DFT results

[OFR2] MgScZn3 in Cmcm, No. 63 (remark: doubtful: it includes the strain energy of another functional's geometry): formation energy = -0.27 eV/atom
[r2SCAN+D3(BJ)] Ba4PdRh7Cd4 in Cm (remark: doubtful: it includes the strain energy of another functional's geometry): formation energy = -0.18 eV/atom
[PBEsol] MoW2FeS4 in P-1: formation energy = -0.52 eV/atom
[MACE-MPA-0 (machine-learned potential)] Pb2SSe in Pmn21: formation energy = -0.56 eV/atom
[PBEsol] BaMg3 in P6_3/mmc, No. 194: formation energy = 0.00 eV/atom
[HSE06] Y3RhPd2In2Sn in Amm2, No. 38 (remark: doubtful: it includes the strain energy of another functional's geometry): formation energy = -1.02 eV/atom
[r2SCAN+D3(BJ)-ATM] VAgAl2 in P4/mmm, No. 123: formation energy = -0.16 eV/atom
[HSE06] CaHf3N4 in P63/mmc: formation energy = -1.70 eV/atom
[r2SCAN+rVV10] Sc4PdNi3 in R-3m (remark: doubtful: it includes the strain energy of another functional's geometry): formation energy = -0.58 eV/atom
[r2SCAN+SOC] Si3Ge2Sn in I-4m2, No. 119 (remark: doubtful: it includes the strain energy of another functional's geometry): formation energy = 0.07 eV/atom
[r²SCAN] ScPd6Ga2 in C2/m, No. 12: formation energy = -0.68 eV/atom
[PBEsol] HfAg3 in P4/nmm, No. 129: formation energy = -0.04 eV/atom